Calculated properties

## clean (-111)-oriented monoclinic HfO2 surface, surface O atom (bonded to 2 Hf, and to Ti of the adsorbate; 0.1 Å above the adsorbate-free surface's top heavy atom) beside the adsorbed product of the step Ti(OiPr)4 → Ti(OiPr)3* + OiPr*, adsorbate coverage of 0.76 per nm²
r2SCAN on r2SCAN+rVV10 geometries results
remark: the product may have lower forms
atoms-in-molecules (AIM) charge on O in the ground state: -1.21 e
final-state Bader charge of O, including the core-hole charge: -0.77 e

## monoclinic ZrO2, Li substituting for Zr, charge -1, atom: O with 1 O at 1.49 Å, 1 Li at 2.08 Å and 1 Zr at 2.17 Å, 2.1 Å from the defect
r2SCAN results
QTAIM atomic charge of O in the ground state: -0.71 e
Δq_Bader(O) relative to the pristine bulk: 0.59 e

## α-cristobalite SiO2(101) with 2.4 OSiMe3 and 2.4 OH per nm², surface O atom (bonded to H and Si, and to Mo of the adsorbate; 3.4 Å below the adsorbate-free surface's top heavy atom) beside intact adsorbed MoCl5, coverage 0.61 per nm²
r2SCAN on r2SCAN+rVV10 geometries results
remark: one of several forms of this termination
atoms-in-molecules (AIM) charge on O in the ground state: -1.46 e
final-state Bader charge of O, including the core-hole charge: -0.92 e